DFT results

- (101) MnFe<sub>2</sub>Ni<sub>3</sub> surface in #123, 9.5-Å-thick slab: DFT (LDA) (remark: doubtful: it includes the strain energy of another functional's geometry) surface energy 3.43 J/m2
- D03 Fe<sub>3</sub>Al, silver substitutional on iron (AgFe) (next to 8 Fe), on 1 of 24 sublattice sites: DFT (PBEsol) (remark: doubtful) net spin moment of the cell 44.3 μB
- (11-20) SrAuAg surface in #187, 11.8-Å-thick slab: hybrid DFT (HSE06) (remark: doubtful: it includes the strain energy of another functional's geometry) surface energy 0.68 J/m2
- TaNbVW in F-43m, (110) surface, 4.5 Å film: hybrid DFT (HSE06) density of states within about 0.2 eV of the Fermi level 1.293 states/eV per atom
- Zr<sub>2</sub>CuAl<sub>5</sub> in #55, tantalum substitutional on zirconium (TaZr), on 1 of 8 sublattice sites: DFT (PBEsol) substitution energy 1.09 eV
- RuN2 in Pnnm, (001) surface, 4.0 Å film: hybrid DFT (HSE06) density of states within about 0.2 eV of the Fermi level 0.299 states/eV per atom
- Mg<sub>2</sub>Sc<sub>2</sub>Ag<sub>3</sub>Zn in #115, cadmium substitutional on magnesium (CdMg), with 25% cadmium: DFT (r2SCAN) lattice constant a 4.715 Å, lattice constant c 6.681 Å, mean distance from the doped site to its 8 nearest neighbours 2.934 Å, change in volume per atom -0.012 %
- (001) PdNi<sub>2</sub>Sn<sub>4</sub> surface in #12, 5.1-Å-thick slab: r2SCAN+rVV10 work function 4.48 eV
- Ga2PBi in I-42d, (110) surface, 10.4 Å film: HISS ionization potential 5.14 eV
- Ti<sub>5</sub>Nb in #38: DFT (r2SCAN) lattice constant a 4.439 Å, lattice constant b 3.250 Å, lattice constant c 14.48 Å, density 5.281 g/cm³, mean distance to the nearest neighbour 2.800 Å, shortest distance between two atoms 2.790 Å
- Sc<sub>3</sub>PtZn<sub>3</sub>Si<sub>2</sub> in #189: hybrid DFT (HSE06) density of states within about 0.2 eV of the Fermi level 0.283 states/eV per atom
- U<sub>2</sub>Ir<sub>2</sub>Sn in #127, neutral tin vacancy defect (VSn), vs. pure elements, 30 atoms/cell: rVV10 (remark: doubtful: it includes the strain energy of another functional's geometry) formation energy 2.51 eV